Within AFQMC on cohesion (with the RPA's size correction), alpha-GeTe (R3m) is found to have an atomisation energy per atom calculated with AFQMC of 3.215 eV/atom and a relative correlation contribution to the cohesive energy of 67 %. In the lab, it shows a cohesive energy of 589 kJ/mol (heats of formation).
Within AFQMC on cohesion (with the RPA's size correction), scheelite-type barium tungstate is found to have an atomisation energy per atom calculated with AFQMC of 6.442 eV/atom and a relative correlation contribution to the cohesive energy of 43 %.
Na2ZnS2 (Ibam) was studied in AFQMC on cohesion (with the RPA's size correction), where its atomisation energy per atom calculated with AFQMC equals 3.12 eV/atom and its relative correlation contribution to the cohesive energy equals 35 %.
wolframite-type ScNbO4 (P2/c) was studied in AFQMC on cohesion (with the RPA's size correction), where its atomisation energy per atom calculated with AFQMC equals 7.032 eV/atom and its relative correlation contribution to the cohesive energy equals 36 %.